Calculated properties

HISS run on an O dangling bond (backed by two Hf) with F in place of the O near the interface of amorphous HfO2 on monolayer WSe2, 1.0 Å into the amorphous HfO2 from interface 2 (remark: one site in one model; not checked against measurements) finished: passivation reaction energy (negative if exothermic) exchanging atoms with F2 molecules and O2 molecules (Fermi level at mid-gap of monolayer WSe2) = -1.62 eV